First-principles data

Within B2GP-PLYP-D3(BJ)//ωB97X-D3(BJ), the gas-phase dissociative electron attachment e⁻ + P(SiMe3)Cl2 → PCl2 + SiMe3⁻ (remark: not checked against measurements) is found to have a 0 K thermochemical limit for the reaction of 2.13 eV.
the gas-phase dissociative electron attachment e⁻ + Ti(SiH3)(NMe2)3 → Ti(SiH3)(NMe2)2 + NMe2⁻ was studied in ωB97M-V//ωB97X-D3(BJ) (remark: not checked against measurements), where its 0 K thermochemical limit for the reaction equals 3.00 eV.
the gas-phase dissociative electron attachment e⁻ + CoCp(CO)(py) → CoCp(CO)⁻ + pyridine (py: pyridine) was studied in ωB97M-V//ωB97X-D3(BJ) (remark: not checked against measurements; a ground state's spin is unsure; spin-contaminated), where its 0 K thermochemical limit for the reaction equals -0.18 eV.
the gas-phase ion-pair formation e⁻ + Pd(OH)(Me-amd) → Pd(OH)⁻ + Me-amd⁺ (rearranged) + e⁻ (Me-amd: N,N'-dimethylacetamidinato) was studied in ωB97M-V//ωB97X-D3(BJ) (remark: not checked against measurements), where its 0 K thermochemical limit for the reaction equals 9.56 eV.
the gas-phase dissociative electron attachment e⁻ + TaCl4(hfac) → TaCl3(hfac) + Cl⁻ (hfac: hexafluoroacetylacetonato) was studied in r²SCAN-D4//ωB97X-D3(BJ) (remark: not checked against measurements), where its 0 K thermochemical limit for the reaction equals -0.35 eV.
the gas-phase dissociative electron attachment e⁻ + As(OH)(OiPr)2 → As(OiPr)2⁻ + OH was studied in ωB97M-V//ωB97X-D3(BJ) (remark: not checked against measurements), where its 0 K thermochemical limit for the reaction equals 2.86 eV.
the gas-phase dissociative ionization e⁻ + ScPhCl2 → ScCl2⁺ + Ph + 2 e⁻ was studied in CCSD(T)//ωB97X-D3(BJ) (remark: not checked against measurements), where its 0 K thermochemical limit for the reaction equals 10.81 eV.
Within r²SCAN-D4//ωB97X-D3(BJ), the gas-phase ion-pair formation e⁻ + PH(NEt2)2 → PH(NEt2)⁻ + NEt2⁺ (rearranged) + e⁻ (remark: not checked against measurements) is found to have a 0 K thermochemical limit for the reaction of 7.06 eV.
the capture of a free electron by vapor-phase SeCl(NiPr<sub>2</sub>) with dissociation to SeCl⁻ + NiPr<sub>2</sub> was studied in ωB97M-V//ωB97X-D3(BJ) (remark: not checked against measurements), where its 0 K thermochemical limit for the reaction equals -0.10 eV.
the gas-phase dissociative ionization e⁻ + SeMe(tBu) → Se(tBu) + CH3⁺ + 2 e⁻ was studied in ωB97M-V//ωB97X-D3(BJ) (remark: not checked against measurements), where its 0 K thermochemical limit for the reaction equals 12.37 eV.
the gas-phase ion-pair formation e⁻ + Cu(acac)(NMe3) → Cu(NMe3)⁺ + acac⁻ + e⁻ (acac: acetylacetonato) was studied in B2GP-PLYP-D3(BJ)//ωB97X-D3(BJ) (remark: not checked against measurements), where its 0 K thermochemical limit for the reaction equals 6.97 eV.
Within PBE0-D3(BJ)//ωB97X-D3(BJ), the gas-phase dissociative electron attachment e⁻ + PtCl2(cod) → PtCl2⁻ + cod (cod: 1,5-cyclooctadiene) (remark: not checked against measurements) is found to have a 0 K thermochemical limit for the reaction of 0.02 eV.